NaCaTlSn in F4̄3m was studied in PBEsol, where its K_0 equals 33 GPa. normal spinel magnesium aluminium oxide (+1.5% strain along [111], no Poisson relaxation) was studied in r2SCAN (remark: doubtful: the k-mesh, or the interpolation on it, may be too coarse), where its strong optical absorption onset E_onset at 10 μm⁻¹ equals 6.571 eV. C6H10Cl4N4Pt in P-1 (at 2 GPa) was studied in optB88-vdW, where its calculated direct gap E_g,dir equals 2.371 eV. Cu₅AgP in P4/mmm was studied in PET-OMat-S (machine-learned potential), where its G_Hill equals 31.28 GPa, its Young's modulus E in the Hill approximation equals 86.27 GPa, its elastic stiffness coefficient c11 equals 162.5 GPa, its elastic stiffness coefficient c12 equals 88.09 GPa, its elastic stiffness coefficient c13 equals 104.2 GPa and its elastic stiffness coefficient c33 equals 152.8 GPa. Within r2SCAN, BaCaNH in P6₃mc (+2.4% strain along [0001], no Poisson relaxation) is found to have a total energy per atom referenced to zero strain of 2.182 meV per atom and a uniaxial stress (tension positive) of 1.781 GPa. Within PBEsol, NbCo₄Al₃ in I4/mmm (biaxial ε_∥ = -2%, (001) plane) is found to have a D(E) averaged from about 0.2 eV below to about 0.2 eV above E_F of 0.773 states/eV per atom, a total energy per atom referenced to zero strain of 10.45 meV per atom and a mean in-plane stress (negative in compression) of 1.084 GPa. Within HSE06, Cs₂TlAlCl₆ in Fm3̄m is found to have an atomic volume of 31.9 Å³ per atom. Within DD-r2SCANH, Al₂BAs₃ in Imm2 (shear strain of +1.5% between the [001] and [100] directions) is found to have a calculated energy band gap of 1.46 eV. Within PBEsol, Nb₂RuCo₃ in R3̄m is found to have a D(E) averaged from about 0.2 eV below to about 0.2 eV above E_F of 1.486 states/eV per atom. V₂Rh₃Pt in Cmmm was studied in r2SCAN, where its maximum distance from Pt to its first-shell neighbors equals 2.701 Å. Experiment gives unstrained SnSe (orthorhombic, Pnma) a smallest direct gap of 1.2 eV (300 K). Within M06-SX, β-stannous selenide in Cmcm (biaxial ε_∥ = -3%, (001) plane) is found to have a calculated direct gap E_g,dir of 0.882 eV. Within DD-r2SCANH, Mg₂PbZnS₄ in Pm is found to have a calculated energy band gap of 2.20 eV. Within HSEsol, Ti3Co7 in C2/m (at 10 GPa) is found to have a D(E) averaged from about 0.2 eV below to about 0.2 eV above E_F of 0.377 states/eV per atom. Within MACE-MPA-0 (machine-learned potential), Ba₂BiAsO₆ in R3̄ (using the Ba₂BiSbO₆ cell parameters) is found to have a G_Hill of 41.93 GPa, a Young's modulus E in the Hill approximation of 106.8 GPa, an elastic stiffness coefficient c11 of 131.5 GPa, an elastic stiffness coefficient c12 of 50.84 GPa, an elastic stiffness coefficient c13 of 50.26 GPa and an elastic stiffness coefficient c33 of 141.8 GPa. Within r2SCAN, Cu2CoAlO4 in P-3m1 is found to have a calculated energy band gap of 1.34 eV. anti-Ruddlesden–Popper Ca4As2O in I4/mmm (+0.75% biaxial strain in the (100) plane) was studied in vdW-DF-cx, where its hole effective mass (harmonic mean over directions) equals 0.319 m₀.